DFT results

Cs2RbScF6 (space group Fm-3m) (on the lattice of Cs2RbAlF6) was studied in DFT (r2SCAN), where its mean distance to the nearest neighbour equals 2.284 Å and its mean distance from the Sc site to its 6 nearest neighbours equals 1.985 Å. Within HSE06+D3(BJ), As4S5 (space group P21/m) is found to have a computed band gap of 2.38 eV. Within hybrid DFT (HSE06), WCuAl (space group #69) is found to have a density of states within about 0.2 eV of the Fermi level of 0.286 states/eV per atom. Within DFT (PBEsol), hcp Au is found to have a bulk modulus of 173 GPa. When Au (Fm-3m) is measured, the bulk modulus is 166 GPa (298 K). BaLaCuS$_2$Se (space group #63) was studied in DFT (r2SCAN), where its hole mass (harmonic mean over directions) equals 0.793 m_e. YCuTe$_2$ (space group #10) was studied in DFT (PBEsol), where its volume equals 26.6 Å³/atom. BaMg2In2 (space group I4/mmm) was studied in DFT (r2SCAN), where its density equals 4.612 g/cm³, its mean distance to the nearest neighbour equals 3.092 Å, its lattice constant a equals 4.892 Å, its lattice constant c equals 12.50 Å and its mean distance from the In site to its 5 nearest neighbours equals 2.952 Å. AgAl$_7$ (space group #47) was studied in hybrid DFT (HSE06), where its energy of formation equals 0.01 eV/atom. Within DFT (LDA), Nb$_5$Mo$_3$ (space group #123) (biaxially strained by -1% in the (100) plane) is found to have a density of states within about 0.2 eV of the Fermi level of 0.743 states/eV per atom. Y$_2$PdZnAl$_4$ (space group #38) was studied in PET-OMat-S (machine-learned potential), where its lowest optical phonon at the zone centre (negative if imaginary) equals 88.24 cm⁻¹. Within PET-OMAD-S (machine-learned potential), 211 MAX phase Ta$_2$AlC (biaxially strained by +1.2% in the (10$\bar{1}$0) plane) is found to have a lowest optical phonon at the zone centre (negative if imaginary) of 57.24 cm⁻¹. Cu$_3$Sc$_3$SiSe$_8$ (space group #81) was studied in PET-OMAD-S (machine-learned potential), where its lowest optical phonon at the zone centre (negative if imaginary) equals 39.21 cm⁻¹. Within DFT (PBEsol), Na$_2$SbO$_3$F (space group #107) is found to have a computed band gap of 1.44 eV. CsK2As (space group Fm-3m) was studied in PBE0, where its computed smallest direct gap equals 2.074 eV. Within PBE0, MgAl$_2$SnAs$_4$ (space group #121) is found to have an elastic constant C44 of 43.71 GPa, a highest zone-centre vibration of the computed cell of 357.7 cm⁻¹, a Poisson's ratio (Hill average) of 0.279, a longitudinal speed of sound in a polycrystal of 5.161 km/s, a transverse speed of sound in a polycrystal of 2.856 km/s and an elastic Debye temperature of 323.6 K. Within DFT (PBEsol), Pb$_3$CdS$_4$ (space group #12) is found to have an energy of formation of -0.55 eV/atom. SnSi$_{11}$ (space group #115) was studied in GFN1-xTB (tight binding), where its bulk modulus equals 82 GPa. MnTa$_2$O$_6$ (space group #12) (at the lattice parameters of MnV$_2$O$_6$) was studied in DFT (r2SCAN), where its lowest optical phonon at the zone centre (negative if imaginary) equals 99.17 cm⁻¹. Within DFT (PBEsol), SnPb3STeSe2 (space group Pmm2) (+1% uniaxial strain along [100]) is found to have an energy relative to the unstrained cell of 0.498 meV/atom and a uniaxial stress, positive in tension of 0.554 GPa. Ba2BiSbO6 (space group R-3) was studied in GAM, where its computed smallest direct gap equals 2.791 eV. In$_2$AlAsSb$_2$ (space group #156) (biaxially strained by -1% in the (0001) plane) was studied in DFT (PBEsol), where its energy relative to the unstrained cell equals 1.955 meV/atom and its mean in-plane stress, positive in tension equals -1.039 GPa. H$_2$InBr$_5$ (space group #1) was studied in r2SCAN+D3(BJ), where its density equals 3.754 g/cm³, its mean distance to the nearest neighbour equals 1.919 Å, its lattice constant a equals 5.430 Å, its lattice constant b equals 6.902 Å, its lattice constant c equals 7.090 Å and its mean distance from the In site to its 4 nearest neighbours equals 2.540 Å. Hg4SSe3 (space group P-43m) was studied in Stillinger-Weber (force field), where its volume equals 27.4 Å³/atom. CdHg$_2$ZnS$_4$ (space group #8) was studied in DFT (r2SCAN), where its hole mass (harmonic mean over directions) equals 0.243 m_e and its highest zone-centre vibration of the computed cell equals 312.2 cm⁻¹. Within mTASK, Cs$_2$SnHgBr$_6$ (space group #148) (remark: doubtful) is found to have a mean electron mass of 0.19 m_e. Au2MgSiO4 (space group C2/m) was studied in DFT (PBEsol), where its shear modulus (Hill average) equals 67.59 GPa, its Young's modulus (Hill average) equals 179.3 GPa, its Poisson's ratio (Hill average) equals 0.326, its longitudinal speed of sound in a polycrystal equals 5.272 km/s and its transverse speed of sound in a polycrystal equals 2.677 km/s. Within PET-MAD-S 1.6 (machine-learned potential), InScGaAl$_2$N$_5$ (space group #8) is found to have a volume of 12.3 Å³/atom. Within SevenNet-l3i5 (machine-learned potential), Sr$_2$Pd (space group #139) (remark: without LO-TO splitting) is found to have a top optical phonon of 143 cm-1. Within DFT (r2SCAN), In$_2$Ga$_2$Al$_3$As$_7$ (space group #160) is found to have a mean electron mass of 0.07 m_e. Within rev-vdW-DF2, Nb$_2$MoPt (space group #71) is found to have a density of states within about 0.4 eV of the Fermi level of 1.080 states/eV per atom. Within DFT (r2SCAN), Cs$_4$Pt$_2$S$_2$TeSe (space group #8) (at 4 GPa) is found to have a lowest optical phonon at the zone centre (negative if imaginary) of 37.32 cm⁻¹, a mean electronic relative permittivity of 5.973 and a long-wavelength refractive index (mean over directions) of 2.444. fergusonite LuNbO4 (space group C2/c) (+2.4% uniaxial strain along [100]) was studied in DFT (PBEsol), where its energy relative to the unstrained cell equals 2.336 meV/atom and its uniaxial stress, positive in tension equals 2.301 GPa.